{"formula": "WCoRu₂", "sg": "P4/mmm, no. 123", "xc": "r2SCAN meta-GGA", "theoretical density [g/cm3]": 13.9}
{"formula": "C₈H₁₆Cl₆O₅Re₂", "sg": "P-1, no. 2", "xc": "r2SCAN+rVV10", "shortest H–C bond length [Å]": 1.09, "shortest C–O bond length [Å]": 1.47, "shortest Re–O bond length [Å]": 1.67, "shortest Re–Cl bond length [Å]": 2.30}
{"formula": "YAsSe", "sg": "I4/mmm, no. 139", "xc": "r2SCAN meta-GGA", "absorption cross section per particle volume (C_abs/V) for a small sphere immersed in water, 400 to 700 nm [μm²/μm³]": 22, "absorption cross section per particle volume (C_abs/V) for a small sphere immersed in water, 700 to 1350 nm [μm²/μm³]": 4.5}
{"formula": "ZrCoZn₁₁", "sg": "C2/m, no. 12", "xc": "r2SCAN meta-GGA", "calculated band gap [eV]": 0.00}